Crystal & System & Theory & Remark & Hf 4f7/2 binding energy (referenced to the vacuum level of the adsorbate-free surface, calibrated to one measured line) [eV] \\
\hline
hydroxylated m-HfO2(-111) slab with 2.3 singly coordinated and 2.3 bridge-bonded OH groups per nm² of surface & surface Hf atom (bonded to 6 O, and to O of the adsorbate; 1.5 Å below the adsorbate-free surface's top heavy atom; one of 2 alike) beside intact adsorbed Hf(OiPr)4, adsorbed at an areal density of 0.57/nm² & HSE06 ΔSCF on r²SCAN+rVV10 geometries & its lab check passed, but had no case like this; its calibration, in a metal, may not carry over; less sure for a transition metal in a compound & 21.35 \\